{"compound": "c-indium(III) oxide", "system": "Mg(In) defect, charge +1, spin 1, on the In site with 6 O at a mean 2.19 Å, about C1 symmetry, nucleus: In with 5 O at 2.08 to 2.20 Å, 2.53 Å from the atom with the most spin", "method": "HSE06", "remark": "a lower, rearranged state exists; the isotropic part lacks core polarization", "A_iso(¹¹⁵In) [MHz]": -132, "axial hyperfine parameter b for indium-115 (with A∥ = a + 2b) [MHz]": 1.35}